Computed values

HSE06+D3(BJ) predicts that GdTe3 (space group No. 63) has a largest spin moment on one atom of 7.095 μB.
SevenNet-l3i5 (machine-learned potential) gives the (010) surface of VCoNi2Si5 (space group Imm2) (7.6 Å film) a surface energy of 1.57 J/m².